GaLi5Ni4O12Ti2(13-3) (#5) by r2SCAN → surface energy σ 0.94 J/m²
BHO2(010) (#9) by r2SCAN → surface energy σ 0.17 J/m²
AlHfMo3O8(0001) (#186) by r2SCAN+U (remark: may be polar) → surface energy σ 1.65 J/m²
Co6GaNi9(40-41) (#166) by r2SCAN → surface energy σ 2.05 J/m²
CaS2Sr(10-14) (#166) by r2SCAN → surface energy σ 0.48 J/m²
InIr4Sc3(111) (#229) by r2SCAN → surface energy σ 2.19 J/m²
CoOs2P6(10-2) (#2), spin-paired calculation by r2SCAN → surface energy σ 1.75 J/m²
Ag2CuSbTe4(116) (#121) by r2SCAN+rVV10 (remark: perhaps lowered by a distortion) → surface energy σ 0.43 J/m²
CuMgSn(111) (#216) by r2SCAN → surface energy σ 0.98 J/m²
NiO3Ti(10-14) (#161) by r2SCAN → surface energy σ 1.52 J/m²
Hg3FeS4 (Pmm2), (011) surface by r2SCAN → surface energy σ 0.27 J/m²
Ni3Si2(102) (#11), spin-paired calculation by r2SCAN → surface energy σ 1.70 J/m²